DFT results

Y3TeS2 (space group P-3m1, trigonal)
functional: optB88-vdW
density of states within about 0.2 eV of the Fermi level: 0.529 states/eV per atom

TaWMo2As4 (space group Pmm2), on the lattice of TaWMo2P4
functional: DFT-HSE06
density of states within about 0.2 eV of the Fermi level: 0.343 states/eV per atom

YSc2Au3 (space group P4/mmm)
functional: DFT (LDA)
density of states within about 0.2 eV of the Fermi level: 0.721 states/eV per atom

RbLiZnF6 (space group P312, trigonal), constrained to the RbLiHgF6 lattice
functional: DFT (LDA)
density of states within about 0.2 eV of the Fermi level: 1.534 states/eV per atom

CaEr2S3 (space group P-3m1, trigonal)
functional: DFT-r2SCAN
density of states within about 0.2 eV of the Fermi level: 1.674 states/eV per atom
spin polarisation near the Fermi level: -89.74 %
largest spin moment on one atom: 2.434 μB

HfTe2 (space group P63mc, hexagonal)
functional: optB88-vdW
density of states within about 0.2 eV of the Fermi level: 0.235 states/eV per atom

TiPdNiGa (space group F-43m, cubic), constrained to the TiPdNiAl lattice
functional: AM05
density of states within about 0.2 eV of the Fermi level: 0.833 states/eV per atom
mean Fermi velocity: 2.777 10⁵ m/s
largest spin moment on one atom: 0.000 μB

TaCo2In (space group Fm-3m, cubic)
functional: DFT-HSE06
density of states within about 0.2 eV of the Fermi level: 0.302 states/eV per atom
spin polarisation near the Fermi level: -35.28 %
shear modulus (Hill average): 100.1 GPa
Young's modulus (Hill average): 247.2 GPa
elastic constant C11: 244.9 GPa
elastic constant C12: 110.9 GPa

RuPd (space group R-3m, rhombohedral)
functional: DFT-r2SCAN
density of states within about 0.2 eV of the Fermi level: 1.337 states/eV per atom
mean Fermi velocity: 4.079 10⁵ m/s
Drude plasma energy (mean over directions): 7.629 eV
Drude plasma energy (in the basal plane): 7.607 eV
Drude plasma energy (along c): 7.673 eV
resistivity times mean free path, ρλ (mean over directions): 4.719 10⁻¹⁶ Ω m²

Hf2SiAs3 (space group P-4m2, tetragonal)
functional: N12-SX
density of states within about 0.2 eV of the Fermi level: 0.191 states/eV per atom

ZrPtPdZn (space group F-43m, cubic)
functional: DFT-HSE06
density of states within about 0.2 eV of the Fermi level: 0.468 states/eV per atom
mean Fermi velocity: 6.283 10⁵ m/s

Mg2ScPd3 (space group P4/mmm, tetragonal), +3% [110] uniaxial strain, lateral dimensions fixed
functional: DFT-r2SCAN
density of states within about 0.2 eV of the Fermi level: 0.453 states/eV per atom
energy relative to the unstrained cell: 7.906 meV/atom
uniaxial stress, positive in tension: 4.914 GPa

Ge2MnSe4 (space group R-3m, rhombohedral), external pressure of 2 GPa
functional: rVV10
density of states within about 0.2 eV of the Fermi level: 0.436 states/eV per atom
spin polarisation near the Fermi level: -28.09 %
largest spin moment on one atom: 2.881 μB

GeSi5C2 (space group Amm2)
functional: TPSS
density of states within about 0.2 eV of the Fermi level: 0.121 states/eV per atom

Al5N2As2Sb (space group R3m, rhombohedral), constrained to the Ga5N2As2Sb lattice
functional: DFT-HSE06
remark: doubtful
density of states within about 0.2 eV of the Fermi level: 0.074 states/eV per atom

Ni2AgAl3 (space group P4/mmm, tetragonal)
functional: r2SCAN+rVV10
density of states within about 0.2 eV of the Fermi level: 0.305 states/eV per atom
Drude plasma energy (mean over directions): 7.051 eV
Drude plasma energy (in the basal plane): 7.061 eV
Drude plasma energy (along c): 7.033 eV
resistivity times mean free path, ρλ (mean over directions): 9.108 10⁻¹⁶ Ω m²
resistivity times mean free path, ρλ (in the basal plane): 8.850 10⁻¹⁶ Ω m²

Co5Pd (space group P-3m1, trigonal), external pressure of 5 GPa
functional: DFT-PBEsol
density of states within about 0.2 eV of the Fermi level: 1.072 states/eV per atom
spin polarisation near the Fermi level: -69.96 %
largest spin moment on one atom: 1.754 μB

FeIn2Si (space group P63/mmc, hexagonal)
functional: DFT-r2SCAN
remark: doubtful: it relaxed to a cell whose proportions differ from the given one's by over 8%
density of states within about 0.2 eV of the Fermi level: 0.514 states/eV per atom
spin polarisation near the Fermi level: -12.56 %
elastic constant C11: 68.79 GPa
elastic constant C12: 102.1 GPa
elastic constant C13: 33.98 GPa
elastic constant C33: 50.77 GPa

HfOsCoGa (space group F-43m, cubic)
functional: revTPSS
density of states within about 0.2 eV of the Fermi level: 0.241 states/eV per atom
mean Fermi velocity: 2.357 10⁵ m/s

WTaTiC3 (space group P-6, hexagonal)
functional: rev-vdW-DF2
density of states within about 0.2 eV of the Fermi level: 0.932 states/eV per atom
shear modulus (Hill average): 133.6 GPa
Young's modulus (Hill average): 346.9 GPa
elastic constant C11: 475.6 GPa
elastic constant C12: 186.6 GPa
elastic constant C13: 135.9 GPa

Ca2PtAu3 (space group R-3m)
functional: DFT-r2SCAN
density of states within about 0.2 eV of the Fermi level: 0.453 states/eV per atom
Drude plasma energy (mean over directions): 4.636 eV
Drude plasma energy (in the basal plane): 4.979 eV
Drude plasma energy (along c): 3.862 eV
resistivity times mean free path, ρλ (mean over directions): 15.56 10⁻¹⁶ Ω m²
resistivity times mean free path, ρλ (in the basal plane): 13.92 10⁻¹⁶ Ω m²

RhGa (space group Pm-3m), on the lattice of CoGa
functional: DFT-HSE06
density of states within about 0.2 eV of the Fermi level: 0.183 states/eV per atom
mean Fermi velocity: 7.816 10⁵ m/s

TiZrC (space group P3m1, trigonal)
functional: GAM
density of states within about 0.2 eV of the Fermi level: 0.686 states/eV per atom
mean Fermi velocity: 2.686 10⁵ m/s
Drude plasma energy (mean over directions): 3.166 eV
Drude plasma energy (in the basal plane): 3.586 eV
Drude plasma energy (along c): 2.086 eV
resistivity times mean free path, ρλ (mean over directions): 17.51 10⁻¹⁶ Ω m²

BaZnGa2Ge (space group I-4m2, tetragonal)
functional: BEEF-vdW
density of states within about 0.2 eV of the Fermi level: 0.384 states/eV per atom